First-principles data

According to DFT (PBEsol), the neutral gold vacancy (VAu) in orthorhombic Au1 C1 Ti3 [Cmcm] (30-atom cell, from the pure elements) has a formation enthalpy of 2.64 eV.
According to PET-OMat-S (machine-learned potential), the neutral aluminum vacancy (VAl) in rhombohedral Al2 Pd2 Ti3 [R-3m] (28-atom cell, from the pure elements) has a formation enthalpy of 2.52 eV.
According to OFR2, a neutral platinum self-interstitial (Pt_i) in trigonal Ba1 Ir1 O6 Pt1 [P312] (27-atom cell, from the pure elements) (remark: doubtful: it includes the strain energy of another functional's geometry) has a formation enthalpy of -0.12 eV.
At the r2SCAN meta-GGA level, a neutral Hf vacancy (site 1 of 2) in BaHf4S8 [R-3m] (26-atom cell, from the pure elements) shows a formation enthalpy of 5.05 eV.
At the rVV10 level, a neutral niobium antisite on the molybdenum site (NbMo) (site 1 of 2) in orthorhombic Mo2 Nb1 Re1 S8 [Pmm2] (24-atom cell, from the pure elements) shows a formation enthalpy of -1.81 eV.
At the r2SCAN meta-GGA level, the neutral niobium vacancy (VNb) (site 1 of 3) in trigonal Ge7 Nb10 [P-31m] (34-atom cell, Nb-rich) shows a formation enthalpy of 1.78 eV.
At the r2SCAN meta-GGA level, the neutral palladium vacancy (VPd) (site 1 of 3) in tetragonal Ba2 Mg1 Pd4 Sb3 [P-4m2] (40-atom cell, from the pure elements) shows a formation enthalpy of 1.06 eV.
According to r2SCAN meta-GGA, the neutral oxygen vacancy (VO) in trigonal Cs1 I1 O6 Pd1 [P312] (27-atom cell, from the pure elements) has a formation enthalpy of 1.94 eV.